Crystal	Space group	System	Method	Remark	Result
ScCu2Sn3	P6/mmm	-	r2SCAN+SOC	-	average DOS within approximately ±0.2 eV of the Fermi level 0.612 states/eV per atom
Ca4Ta2O9	P63/m	-	r²SCAN	-	directional harmonic mean hole mass ⟨1/mh*⟩⁻¹ 2.994 mₑ
Au2CuGeSr	Imm2	-	HSE06	-	computed electronic band gap 0.00 eV
Cs4BeAs2	R-3m	-	BEEF-vdW	-	lowest optical phonon frequency at Γ (imaginary shown as negative) 31.67 cm⁻¹
AlCo2Ni	P4/mmm	external pressure of 6 GPa	HSE06	-	cell volume per atom 11.3 Å^3/atom
In2SnSe5	P1	-	HSE06	-	unit cell dimension a 6.646 Å; lattice parameter b 6.745 Å; c-axis lattice parameter 7.085 Å; mass per unit volume 4.497 g/cm3; mean nearest-neighbor separation 2.531 Å
Ag2Al3Sr	P6/mmm	-	LAK	-	computed electronic band gap 0.00 eV
B6GaMn2	R-3m	-	PBEsol	-	enthalpy of formation 0.03 eV atom⁻¹
ordered W0.5Mo0.5Ge0.25Si1.75	P4mm	-	r2SCAN+SOC	-	cell volume per atom 13.6 Å^3/atom
At3Ca5Sb3Sr	Cm	external pressure of 6 GPa	PBEsol	doubtful	mean electronic dielectric constant ε∞ 8.980; polarization-averaged long-wavelength refractive index 2.997
AgF6K2Rh	Fm-3m	-	HSE06	-	computed min. direct gap 3.841 eV
CdHgSe3Zn	Cc	-	r²SCAN	-	mass per unit volume 6.345 g/cm3; mean nearest-neighbor separation 2.524 Å; unit cell dimension a 7.350 Å; lattice parameter b 12.69 Å; c-axis lattice parameter 7.356 Å; angle β between the conventional lattice vectors a and c 110.2 deg
Cs2H6InNa	Fm-3m	external pressure of 1.5 GPa	PET-MAD-S 1.6 (machine-learned potential)	-	cell volume per atom 16.4 Å^3/atom
SnSiO4	P2/c	-	LAK	-	computed electronic band gap 3.74 eV
BiIn2P	P-4m2	-	PBEsol	-	cell volume per atom 31.2 Å^3/atom
Ag3Zr2	P4/nmm	-	PBEsol	-	average DOS within approximately ±0.2 eV of the Fermi level 0.630 states/eV per atom; Hill-averaged shear modulus GH 42.11 GPa; Hill Young's modulus EH 113.7 GPa; C11 145.7 GPa; C12 127.2 GPa; C13 101.7 GPa